amorphous InGaZnO4 quenched at 270 K/ps, O atom (bonded to 1 Ga and 2 Zn; 3.39 Å from the defect) at an O vacancy (charge 0; the missing O was bonded to 1 In and 2 Ga; nearest metals Ga at 1.7 Å, In at 2.0 Å, Ga at 2.1 Å, Ga at 3.0 Å and Zn at 3.3 Å) / LAK on r2SCAN geometries (remark: such values missed their lab check; a learned potential made the glass) / quadrupole coupling C_Q of ¹⁷O 4.51 MHz
amorphous indium gallium zinc oxide with an atomic ratio of In:Ga:Zn = 2:2:1, O atom (bonded to 1 In, 1 Ga and 1 Zn; to 2 In, 1 Ga and 1 Zn without the defect; 3.03 Å from the defect) at interstitial H (charge -1; as a hydroxyl; nearest metals Zn at 2.3 Å, Zn at 2.4 Å, Ga at 2.7 Å, Zn at 2.7 Å and Ga at 2.7 Å) / LAK on r2SCAN geometries (remark: such values missed their lab check; a learned potential made the glass; the structure isn't a minimum in HSE06; metals trap two of the electrons, and in HSE06 such forms are almost never as stable as charge +1) / quadrupole coupling C_Q of ¹⁷O 3.80 MHz
In2O3 in the amorphous phase, O atom (bonded to 3 In; to 4 In without the defect; 2.97 Å from the defect) at an O vacancy holding one H (charge +1; as H on metal; the missing O was bonded to 3 In; nearest metals In at 1.6 Å, In at 2.2 Å, In at 2.4 Å, In at 3.1 Å and In at 3.8 Å) / LAK on r2SCAN geometries (remark: such values missed their lab check; a learned potential made the glass; includes a lasting rearrangement of the glass) / quadrupole coupling C_Q of ¹⁷O 3.39 MHz